Calculated properties

[HSE06-D3(BJ)//r2SCAN+rVV10] Si(110) with every top Si atom bearing a single F, etch step (*Si)SiF3 + Br(g) → *Si• + SiBrF3(g) (Br• breaking the last Si-Si back bond; once the site has reacted with 2 F2), 1.25 nm² cell (remark: not checked against measurements): energy change on desorption of the gaseous product = 0.31 eV
[HSE06-D3(BJ)//r2SCAN+rVV10 with a CCSD(T) cluster correction] (101)-oriented α-cristobalite SiO2 with 4.9 single surface silanol groups per square nanometer, etch step (*O)3Si(CH3) + Cl(g) → (*O)3Si(CH2•) + HCl(g) (Cl• taking H), 1.63 nm² cell (remark: not checked against measurements; the product is barely a minimum): E_des of the gaseous product = 0.23 eV
[RPBE//r2SCAN+rVV10] β-Si3N4(0001) with 6.0 × 10¹⁴ NH2/cm² and 6.0 × 10¹⁴ NH/cm², etch step (*N)2(*NH)SiBr + H2O(g) → (*N)2(*NH)Si(OH) + HBr(g) (H2O replacing Br), 1.50 nm² cell (remark: not checked against measurements; a better way to the gas may need less): E_des of the gaseous product = 0.09 eV